Computed values

## Si dangling bond backed by two Si and one Ge near the SiO2/Si0.5Ge0.5(001) interface, with the Si0.5Ge0.5 strained to Si, 0.8 Å from interface 2 on the Si0.5Ge0.5 side
TASK results
remark: one site in one model; shallow levels aren't counted
equilibrium trap charge state with the Fermi level at E_v of Si0.5Ge0.5: 0.00 e
stable charge state for the Fermi level at the Si0.5Ge0.5 conduction band minimum: -1 e

## interstitial hydrogen near the interface of a pseudomorphic Si0.5Ge0.5 layer on Si(001), 6.8 Å into Si from interface 1, 2 Si bonds at q = +1, 1 Si bonds at q = -1
HSE results
remark: one site in one model; shallow levels aren't counted
equilibrium trap charge state with the Fermi level at E_v of Si0.5Ge0.5: 1 e
stable charge state for the Fermi level at the Si0.5Ge0.5 conduction band minimum: -1 e